DFT results

Calculations on InZnZr4N2 (P-6m2) (using the Ti4ZnInN2 cell parameters) with r²SCAN yield an average nearest-neighbour interatomic distance of 2.311 angstrom and an average distance from the Zr site to its 3 nearest neighbors of 2.154 angstrom.
With SG4, we obtain for Sn5HfSe12 (C2) (remark: doubtful: it relaxed to a cell whose proportions differ from the given one's by over 8%) an electron effective mass of 0.63 mₑ.
Calculations on BeO (P42/mnm) with mBJ yield a median energy of optical excitations of 16.84 eV.
Calculations on Pb2ScLiO6 (R3) with MS0 (remark: doubtful) yield a reciprocal of the direction-averaged inverse hole effective mass of 3.678 mₑ.
With MS0, we obtain for AlLa2Si2 (Immm) a density of states N(E) averaged over approximately E_F ± 0.2 eV of 0.653 states/eV per atom.
With DFT-LDA, we obtain for Sn2YIn (P4/mmm) a mean atomic volume of 23.9 Å^3/atom.
Calculations on ZnPb2O2BrCl (Cm) with rVV10+U yield a reciprocal of the direction-averaged inverse hole effective mass of 1.156 mₑ, a polycrystalline shear modulus in the Voigt-Reuss-Hill approximation of 17.96 GPa, a Young's modulus (Voigt–Reuss–Hill average) of 47.16 GPa, a maximum zone-centre phonon frequency ω_max of the modelled cell of 540.0 cm-1, an excess enthalpy over a mechanical mixture of C2/m Pb2ZnO2Br2 and C2/m Pb2ZnO2Cl2 of 2.385 meV per atom and a Voigt-Reuss-Hill Poisson ratio ν_VRH of 0.313.
With MACE-MPA-0 (machine-learned potential), we obtain for GaRhFeZr (F-43m) a polycrystalline shear modulus in the Voigt-Reuss-Hill approximation of 64.69 GPa, a Young's modulus (Voigt–Reuss–Hill average) of 171.2 GPa, a second-order elastic constant C11 of 219.6 GPa, a second-order elastic constant C12 of 132.9 GPa, a second-order elastic constant C44 of 84.65 GPa and a Voigt-Reuss-Hill Poisson ratio ν_VRH of 0.324.
Calculations on Li2BaCdSb2 (C2/m) with WC (remark: doubtful: the gap is so narrow that the bands may be crossed or inverted) yield a calculated electronic band gap of 0.04 eV.
With PET-MAD-S 1.6 (machine-learned potential), we obtain for rhombohedral molybdenum diboride (at 5 GPa) (remark: without LO-TO splitting) a highest Γ-point phonon frequency of 916 cm-1.
With HSE, we obtain for ScMgNO (P4/mmm) a mean atomic volume of 10.6 Å^3/atom.
Calculations on Al2NP (P-4m2) with DFT-LDA yield a mean atomic volume of 14.5 Å^3/atom.
With GGA-PBEsol, we obtain for Zn3BeS4 (I-42m) an electron effective mass of 0.22 mₑ.
With rVV10, we obtain for ordered Hf0.5Zr0.5S2 (P2/m) an E_f of -1.70 eV/atom.
Calculations on Zr2CN (Pmmn) (using the Nb2CN cell parameters) with DFT-LDA yield a calculated electronic band gap of 0.00 eV.
With GGA-PBEsol, we obtain for SrGeCl6 (Fm-3m) a polycrystalline shear modulus in the Voigt-Reuss-Hill approximation of 8.31 GPa, a Young's modulus (Voigt–Reuss–Hill average) of 22.48 GPa, a second-order elastic constant C11 of 65.08 GPa, a second-order elastic constant C12 of 5.43 GPa and a second-order elastic constant C44 of 2.14 GPa.